[r2SCAN+rVV10] isolated slab with 6 metal-atom layers built from bulk P21/c Hf0.5Zr0.5O2 in the (001) orientation, Hf and Zr in alternate planes, with 4 H2O taken up on each face per 27 Å² cell (remark: not checked against measurements; some molecules are loosely bound and turn easily; sensitive to the arrangement of H; the k-mesh can miss a band edge): electron affinity (EA) from the bulk conduction band minimum, higher-vacuum-level face = 2.44 eV, electron affinity from the bulk CBM at the surface with the lower vacuum level = 1.01 eV
[one-shot HSE06 on r2SCAN+rVV10 orbitals and geometries] isolated slab with 8 metal-atom layers built from bulk P21/c HfO2 in the (110) orientation, with 4 H2O taken up on each face per 38 Å² cell (remark: not checked against measurements; some molecules are loosely bound and turn easily; sensitive to the arrangement of H; the k-mesh can miss a band edge): electron affinity measured from the bulk E_C to the mean of the two surface vacuum levels = 1.67 eV
[r2SCAN+rVV10] vacuum-separated ZrO2 (110) slab containing 8 cation planes and constructed from the non-centrosymmetric orthorhombic structure (space group Pca2_1), polar axis c, with 3 × (O replaced by 2 F) on each face per 37 Å² cell (remark: not checked against measurements; it may have no barrier to the lower form; only metastable; the k-mesh can miss a band edge): electron affinity (EA) from the bulk conduction band minimum, higher-vacuum-level face = 5.25 eV, electron affinity from the bulk CBM at the surface with the lower vacuum level = 5.13 eV
[r2SCAN+rVV10] free-standing rutile (P42/mnm) TiO2(110) slab with 4 cation layers, 2×1 cell, with 1 H2O taken up on each face per 38 Å² cell (remark: not checked against measurements; sensitive to the arrangement of H; the k-mesh can miss a band edge): electron affinity measured from the bulk E_C to the mean of the two surface vacuum levels = 4.16 eV